Compound & Space group & System & Functional & Remark & Result \\
\hline
4H-SiC & P63mc & Mg on Si's site next to a vacancy of C, in its lowest form at each charge & r²SCAN & not checked against measurements & charge-state +1 relaxation volume, Fermi level pinned to the valence band edge 4.3 Å3; relaxation volume of the defect with charge +1, electron chemical potential at the CBM 4.6 Å3; dE_f/dε_∥ ((001) biaxial strain, tension positive, charge state +1, E$_F$ = E$_{VBM}$) -102 meV/%; dE_f/dε for uniaxial stress ∥ [100] (ε > 0 in tension, q = +1, E$_F$ = E$_{VBM}$, min. over orientations) -62 meV/%; upper limit over orientations of the formation energy vs. tensile strain slope, uniaxial stress along [100], charge +1, Fermi energy at the valence band edge 2 meV/% \\
wurtzite zinc monoxide & - & vacancy-Ga pair (V$_{Zn}$–Ga$_{Zn}$), charge-state-specific ground-state geometry & HSEsol & not checked against measurements & charge-state +1 relaxation volume, Fermi level pinned to the valence band edge 3.8 Å3; relaxation volume of the defect with charge +1, electron chemical potential at the CBM 6.1 Å3; dE_f/dε_∥ ((001) biaxial strain, tension positive, charge state +1, E$_F$ = E$_{VBM}$) -30 meV/%; dE_f/dε for uniaxial stress ∥ [100] (ε > 0 in tension, q = +1, E$_F$ = E$_{VBM}$, min. over orientations) -17 meV/%; upper limit over orientations of the formation energy vs. tensile strain slope, uniaxial stress along [100], charge +1, Fermi energy at the valence band edge -4 meV/% \\
monoclinic hafnium(IV) oxide & #14 & Ti-Si pair (Ti$_{Hf}$–Si$_{Hf}$), charge-state-specific ground-state geometry & HSE06 & not checked against measurements & V$_{rel}$ (q = 0) -4.6 Å3; biaxial strain coefficient of the formation energy, (001) plane, tensile strain positive, charge state q = 0 179 meV/%; formation energy change per unit tensile strain under [100] uniaxial stress, defect charge 0 2 meV/% \\
monoclinic gallium sesquioxide & - & Sn-Ca pair (Sn$_{Ga}$–Ca$_{Ga}$), charge-state-specific ground-state geometry & HSE06 & not checked against measurements & charge-state +1 relaxation volume, Fermi level pinned to the valence band edge 19.0 Å3; relaxation volume of the defect with charge +1, electron chemical potential at the CBM 26.5 Å3 \\
diamond cubic Si & Fd-3m & Au on Si's site next to Te on Si's site, in its lowest form at each charge & DD-r²SCAN & - & V$_{rel}$ (q = 0) 16.2 Å3; lowest (most negative or least positive) strain derivative of the formation energy among defect orientations, (001) biaxial tension, q = 0 -168 meV/%; upper bound over defect orientations of the formation energy change per unit tensile biaxial strain in the (001) plane, defect charge 0 -106 meV/%; lowest slope of formation energy vs. tensile strain among defect orientations, uniaxial stress along [110], charge 0 -104 meV/%; maximum ∂E$_{form}$/∂ε over orientations, uniaxial tension along [110] with lateral relaxation, charge state 0 -24 meV/% \\
alpha-Al2O3 & R-3c & Ge on Al's site next to Mg on Al's site, in its lowest form at each charge & HSEsol & not checked against measurements & charge-state +1 relaxation volume, Fermi level pinned to the valence band edge 6.3 Å3; relaxation volume of the defect with charge +1, electron chemical potential at the CBM 14.3 Å3 \\
zinc-blende SiGe & F-43m & Sn on Ge's site next to a vacancy of Si, an ordered alloy, in its lowest form at each charge & r²SCAN & not checked against measurements & charge-state -2 relaxation volume, Fermi level pinned to the valence band edge -11.8 Å3; relaxation volume of the defect with charge -2, electron chemical potential at the CBM -6.2 Å3; dE_f/dε_∥ ((001) biaxial strain, tension positive, charge state -2, E$_F$ = E$_{VBM}$) 81 meV/%; dE_f/dε for uniaxial stress ∥ [110] (ε > 0 in tension, q = -2, E$_F$ = E$_{VBM}$, min. over orientations) -39 meV/%; upper limit over orientations of the formation energy vs. tensile strain slope, uniaxial stress along [110], charge -2, Fermi energy at the valence band edge 117 meV/% \\
monoclinic zirconium(IV) oxide & #14 & F-Ti pair (F$_{i}$–Ti$_{Zr}$), charge-state-specific ground-state geometry & HSE06 & not checked against measurements & charge-state -1 relaxation volume, Fermi level pinned to the valence band edge -3.4 Å3; relaxation volume of the defect with charge -1, electron chemical potential at the CBM -2.9 Å3; dE_f/dε_∥ ((001) biaxial strain, tension positive, charge state -1, E$_F$ = E$_{VBM}$) 66 meV/%; slope of defect formation energy vs. tensile strain, uniaxial stress along [100], charge -1, Fermi level at the valence band edge 45 meV/% \\
2H-aluminium nitride & - & Zn-Ge pair (Zn$_{Al}$–Ge$_{Al}$), charge-state-specific ground-state geometry & DD-r²SCAN & not checked against measurements & V$_{rel}$ (q = 0) 4.0 Å3; biaxial strain coefficient of the formation energy, (001) plane, tensile strain positive, charge state q = 0 -65 meV/%; lowest slope of formation energy vs. tensile strain among defect orientations, uniaxial stress along [100], charge 0 -27 meV/%; maximum ∂E$_{form}$/∂ε over orientations, uniaxial tension along [100] with lateral relaxation, charge state 0 -20 meV/% \\
cubic boron monoarsenide & - & As-As pair (As$_{B}$–As$_{B}$), charge-state-specific ground-state geometry & HSE06 & not checked against measurements & V$_{rel}$ (q = 0) 33.3 Å3; lowest (most negative or least positive) strain derivative of the formation energy among defect orientations, (001) biaxial tension, q = 0 -515 meV/%; upper bound over defect orientations of the formation energy change per unit tensile biaxial strain in the (001) plane, defect charge 0 -350 meV/%; lowest slope of formation energy vs. tensile strain among defect orientations, uniaxial stress along [110], charge 0 -255 meV/%; maximum ∂E$_{form}$/∂ε over orientations, uniaxial tension along [110] with lateral relaxation, charge state 0 -123 meV/% \\
cubic yttrium sesquioxide & - & N-Ca pair (N$_{O}$–Ca$_{Y}$), charge-state-specific ground-state geometry & DD-r²SCAN & not checked against measurements & charge-state -1 relaxation volume, Fermi level pinned to the valence band edge 6.3 Å3; relaxation volume of the defect with charge -1, electron chemical potential at the CBM 1.7 Å3 \\
zinc-blende InP & F-43m & Be on In's site next to P on In's site, in its lowest form at each charge & r²SCAN & - & V$_{rel}$ (q = 0) -35.9 Å3; lowest (most negative or least positive) strain derivative of the formation energy among defect orientations, (001) biaxial tension, q = 0 133 meV/%; upper bound over defect orientations of the formation energy change per unit tensile biaxial strain in the (001) plane, defect charge 0 142 meV/%; lowest slope of formation energy vs. tensile strain among defect orientations, uniaxial stress along [110], charge 0 32 meV/%; maximum ∂E$_{form}$/∂ε over orientations, uniaxial tension along [110] with lateral relaxation, charge state 0 100 meV/% \\
cubic calcium difluoride (CaF$_2$) & #225 & H-Na pair (H$_{i}$–Na$_{Ca}$), charge-state-specific ground-state geometry & r²SCAN & not checked against measurements & charge-state +1 relaxation volume, Fermi level pinned to the valence band edge 6.2 Å3; relaxation volume of the defect with charge +1, electron chemical potential at the CBM 17.0 Å3 \\
wurtzite GaN & P63mc & B on Ga's site next to a vacancy of Ga, in its lowest form at each charge & r²SCAN & the spin is unsure; not checked against measurements & V$_{rel}$ (q = 0) -10.4 Å3; biaxial strain coefficient of the formation energy, (001) plane, tensile strain positive, charge state q = 0 170 meV/%; lowest slope of formation energy vs. tensile strain among defect orientations, uniaxial stress along [100], charge 0 15 meV/%; maximum ∂E$_{form}$/∂ε over orientations, uniaxial tension along [100] with lateral relaxation, charge state 0 88 meV/% \\
A-type lanthanum sesquioxide & - & O-Ge pair (O$_{i}$–Ge$_{La}$), charge-state-specific ground-state geometry & HSE06 & not checked against measurements & charge-state +2 relaxation volume, Fermi level pinned to the valence band edge 11.9 Å3; relaxation volume of the defect with charge +2, electron chemical potential at the CBM 13.6 Å3 \\
hexagonal tantalum(III) nitride (TaN) & #189 & B interstitial defect, lowest-energy site, kick-out configuration with B on the N site, B coordinated by 1 N, host N displaced from lattice sites & r²SCAN & rough, from a coarse k-mesh & Ω$_{rel}$ 9.4 Å3 \\
ZrSiO4 & I41/amd & interstitial Be, in the lowest form on its migration path & r²SCAN & not checked against measurements & charge-state +2 relaxation volume, Fermi level pinned to the valence band edge 4.0 Å3; relaxation volume of the defect with charge +2, electron chemical potential at the CBM 12.8 Å3 \\
α-quartz germanium(IV) oxide & - & H-Al pair (H$_{i}$–Al$_{Ge}$), charge-state-specific ground-state geometry & HSEsol & not checked against measurements & V$_{rel}$ (q = 0) 4.8 Å3; biaxial strain coefficient of the formation energy, (001) plane, tensile strain positive, charge state q = 0 -17 meV/%; lowest slope of formation energy vs. tensile strain among defect orientations, uniaxial stress along [100], charge 0 -25 meV/%; maximum ∂E$_{form}$/∂ε over orientations, uniaxial tension along [100] with lateral relaxation, charge state 0 15 meV/% \\
HfZrO4 & Pc & Ga on Hf's site next to Ti on Hf's site, an ordered alloy, in its lowest form at each charge & HSE06 & the pair may not be bound; not checked against measurements & charge-state -2 relaxation volume, Fermi level pinned to the valence band edge 0.5 Å3; relaxation volume of the defect with charge -2, electron chemical potential at the CBM -3.0 Å3 \\
alpha-quartz silicon(IV) oxide & #154 & Zr-Zr pair (Zr$_{Si}$–Zr$_{Si}$), charge-state-specific ground-state geometry & HSE06 & the pair may not be bound; not checked against measurements & V$_{rel}$ (q = 0) 42.9 Å3; biaxial strain coefficient of the formation energy, (001) plane, tensile strain positive, charge state q = 0 -170 meV/%; lowest slope of formation energy vs. tensile strain among defect orientations, uniaxial stress along [100], charge 0 -119 meV/%; maximum ∂E$_{form}$/∂ε over orientations, uniaxial tension along [100] with lateral relaxation, charge state 0 -57 meV/% \\
sinoite (disilicon dinitride oxide) & - & P-Al pair (P$_{Si}$–Al$_{Si}$), charge-state-specific ground-state geometry & r²SCAN & the pair may not be bound; not checked against measurements & charge-state -2 relaxation volume, Fermi level pinned to the valence band edge 18.1 Å3; relaxation volume of the defect with charge -2, electron chemical potential at the CBM -3.1 Å3; dE_f/dε_∥ ((001) biaxial strain, tension positive, charge state -2, E$_F$ = E$_{VBM}$) -303 meV/%; slope of defect formation energy vs. tensile strain, uniaxial stress along [100], charge -2, Fermi level at the valence band edge -89 meV/% \\
hafnon (hafnium(IV) silicate) & - & Si-Si pair (Si$_{Hf}$–Si$_{Hf}$), charge-state-specific ground-state geometry & HSEsol & not checked against measurements & charge-state +1 relaxation volume, Fermi level pinned to the valence band edge 9.3 Å3; relaxation volume of the defect with charge +1, electron chemical potential at the CBM 12.9 Å3 \\
cuprite red copper oxide & - & Zn-Cl pair (Zn$_{Cu}$–Cl$_{O}$), charge-state-specific ground-state geometry & HSEsol & not checked against measurements & charge-state +1 relaxation volume, Fermi level pinned to the valence band edge 18.9 Å3; relaxation volume of the defect with charge +1, electron chemical potential at the CBM 22.6 Å3 \\
zinc-blende GaAs & F-43m & Si on Ga's site next to a vacancy of Ga, in its lowest form at each charge & r²SCAN & - & charge-state -2 relaxation volume, Fermi level pinned to the valence band edge -18.2 Å3; relaxation volume of the defect with charge -2, electron chemical potential at the CBM -53.6 Å3; lowest (most negative or least positive) strain derivative of the formation energy among defect orientations, (001) biaxial tension, charge state -2, Fermi level at the valence band maximum 82 meV/%; upper bound over defect orientations of the formation energy change per unit tensile biaxial strain in the (001) plane, charge -2, Fermi level at VBM 100 meV/%; dE_f/dε for uniaxial stress ∥ [110] (ε > 0 in tension, q = -2, E$_F$ = E$_{VBM}$, min. over orientations) 35 meV/%; upper limit over orientations of the formation energy vs. tensile strain slope, uniaxial stress along [110], charge -2, Fermi energy at the valence band edge 50 meV/% \\